First-principles data

MnCl4 in C2/c, neutral Cl interstitial, 30-atom cell, Mn-rich
functional: r2SCAN+rVV10
E$_{f}$: 2.2 eV

tetragonal Ti$_{2}$Ir$_{6}$B in P4/mmm, V$_{\mathrm{Ir}}^{0}$ defect (13-fold site), 36-atom supercell, referenced to the pure elements
functional: HSE06
remark: doubtful: it includes the strain energy of another functional's geometry
E$_{f}$: 1.8 eV

cubic Sc$_{2}$CrH$_{6}$ in Fm$\bar{3}$m, Li$_{\mathrm{i}}^{0}$ defect, 36-atom supercell, referenced to the pure elements
functional: SevenNet-l3i5 (machine-learned potential)
E$_{f}$: -0.3 eV

ZrAuZn2 in F-43m, neutral H interstitial, 32-atom cell, from the pure elements
functional: HSE06
remark: doubtful: it includes the strain energy of another functional's geometry
E$_{f}$: 0.9 eV

trigonal RhZn$_{15}$ in P312, B$_{\mathrm{i}}^{0}$ defect, 48-atom host supercell, Rh-rich regime
functional: r²SCAN
remark: doubtful
E$_{f}$: 2.2 eV

cubic IrRhCuSi in F$\bar{4}$3m, Cu$_{\mathrm{Rh}}^{0}$ defect, 32-atom supercell, referenced to the pure elements
functional: r2SCAN+SOC
E$_{f}$: 0.9 eV

SrTcO3 in Imma, neutral O vacancy (6-fold site), 30-atom cell, from the pure elements
functional: r²SCAN
E$_{f}$: 4.4 eV

monoclinic Mg$_{4}$In$_{3}$Ga$_{2}$ in C2/m, Mg$_{\mathrm{In}}^{0}$ defect (next to 4 In and 8 Mg), 36-atom supercell, referenced to the pure elements
functional: HSE06
remark: doubtful: it includes the strain energy of another functional's geometry
E$_{f}$: 0.2 eV

monoclinic ScHf$_{2}$ZrN$_{4}$ in P2/m, V$_{\mathrm{Sc}}^{0}$ defect, 32-atom supercell, referenced to the pure elements
functional: SG4
remark: doubtful: it includes the strain energy of another functional's geometry
E$_{f}$: 3.8 eV

rhombohedral Hg$_{2}$NiTeO$_{6}$ in R$\bar{3}$, V$_{\mathrm{Hg}}^{0}$ defect, 40-atom supercell, referenced to the pure elements
functional: r2SCAN+rVV10
remark: not the ground state; doubtful: it includes the strain energy of another functional's geometry
E$_{f}$: 3.5 eV

monoclinic ordered Sn$_{0.375}$Si$_{0.125}$Ge$_{0.5}$ in Cm, V$_{\mathrm{Ge}}^{0}$ defect (site 1 of 8), 48-atom supercell, referenced to the pure elements
functional: PET-OMat-S (machine-learned potential)
remark: doubtful: a label or description may not fit the structure that was computed
E$_{f}$: 2.5 eV

triclinic Ga$_{4}$Al$_{2}$PAs$_{5}$ in P1, H$_{\mathrm{i}}^{0}$ defect, 24-atom supercell, referenced to the pure elements
functional: r²SCAN
E$_{f}$: 1.9 eV

SrCaZn2Si2 in P-3m1, neutral Si interstitial, 24-atom cell, from the pure elements
functional: r2SCAN+SOC
E$_{f}$: 2.3 eV

rhombohedral Hf$_{2}$V$_{3}$Rh in R$\bar{3}$m, Hf$_{\mathrm{V}}^{0}$ defect, 24-atom supercell, referenced to the pure elements
functional: GGA-PBEsol
E$_{f}$: 0.7 eV

triclinic CdHgZnSe$_{3}$ in P1, V$_{\mathrm{Zn}}^{0}$ defect (site 1 of 2), 24-atom supercell, referenced to the pure elements
functional: HSE06
remark: doubtful: it includes the strain energy of another functional's geometry
E$_{f}$: 4.0 eV

cubic Sc$_{3}$GaO in Pm$\bar{3}$m, V$_{\mathrm{O}}^{0}$ defect, 40-atom supercell, referenced to the pure elements
functional: HSE06
remark: doubtful: it includes the strain energy of another functional's geometry
E$_{f}$: 6.6 eV

cuprous iodide, I$_{\mathrm{Cu}}^{0}$ defect in a sheet, 36-atom host supercell, I-rich regime
functional: PET-OMat-S (machine-learned potential)
remark: doubtful: a label or description may not fit the structure that was computed
E$_{f}$: -0.3 eV

Mg3IrZn8 in Cm, neutral Mg vacancy (next to 1 Ir, 3 Mg and 12 Zn), 36-atom cell, from the pure elements
functional: r²SCAN
E$_{f}$: 1.1 eV

trigonal NaBa$_{3}$Ru$_{2}$O$_{9}$ in P$\bar{3}$m1, Na$_{\mathrm{i}}^{0}$ defect, 30-atom supercell, referenced to the pure elements
functional: HSE06
remark: doubtful: it includes the strain energy of another functional's geometry
E$_{f}$: 0.3 eV

tetragonal ordered Zr$_{3}$In$_{0.75}$Ga$_{0.25}$ in P4/mmm, V$_{\mathrm{In}}^{0}$ defect (site 2 of 2), 32-atom supercell, referenced to the pure elements
functional: HSE06
remark: doubtful: it includes the strain energy of another functional's geometry
E$_{f}$: 4.0 eV

triclinic ordered Si$_{0.5}$Ge$_{0.5}$ in P$\bar{1}$, Li$_{\mathrm{i}}^{0}$ defect, 32-atom host supercell, Si-rich regime
functional: optB88-vdW
remark: doubtful: it includes the strain energy of another functional's geometry
E$_{f}$: 0.4 eV

tetragonal Ti$_{2}$Pt in I4/mmm, N$_{\mathrm{i}}^{0}$ defect, 27-atom supercell, referenced to the pure elements
functional: HSE06
remark: doubtful: it includes the strain energy of another functional's geometry
E$_{f}$: -1.8 eV

triclinic SrAg$_{2}$BiF$_{8}$ in P$\bar{1}$, Ag$_{\mathrm{i}}^{0}$ defect, 36-atom supercell, referenced to the pure elements
functional: HSE06
remark: doubtful: it includes the strain energy of another functional's geometry
E$_{f}$: -0.1 eV

tetragonal Ca$_{2}$Pt$_{3}$PdAl$_{4}$ in P$\bar{4}$m2, Al$_{\mathrm{Pd}}^{0}$ defect, 40-atom supercell, referenced to the pure elements
functional: r2SCAN+D3(BJ)
E$_{f}$: 1.4 eV